Calculated properties

According to HSE06-D3(BJ)//r2SCAN+rVV10, the reaction Mo(CO)6 → MoC6O6* (in which the surface's O-H bond parts) on hydroxylated wurtzite ZnO(0001), with 5.6 bridging OH per nm² (1.08 nm² cell) (remark: not checked against measurements; the polar slab has an unscreened field) has a reaction energy to the adsorbed products relative to the separated reactants (annealed surface) of -1.64 eV. At the transition-state theory on optB88-vdW//r2SCAN+rVV10 level, the reaction [C4H9S]* + Ru(EtCp)2 → EtCp* + [C4H9S]Ru(EtCp) (Ru(EtCp)2 = bis(ethylcyclopentadienyl)ruthenium) at a full inhibitor layer of butanethiol (bound by BuSH → C4H9S* + ½ H2; 6.1 per nm²) on bare W(110) surface (A = 1.48 nm², P = 10 Pa) (remark: not checked against measurements; an inhibitor lifts off the surface, over an unknown barrier; from a constrained structure, not a true saddle; its electronic state is in doubt; with estimated vibrations) shows a base-10 logarithm of the unimolecular rate constant from the adsorbed state in s⁻¹ at 250 °C of -63.3.